formula; space group; case; method; result
Ag2CoSnS4; I-42m; +1.6% biaxial strain in the (100) plane, other dimensions held; r2SCAN meta-GGA; magnetic moment 0.0 μB/atom
WNi3; Pm-3n; -; DFT (PBEsol); bulk modulus 271 GPa
BeCu2SnSe3S; P1; -; SevenNet-0 (machine-learned potential); bulk modulus 63 GPa
Ba3Y; Fm-3m; -; rMS-RPBEl; formation energy 0.2 eV/atom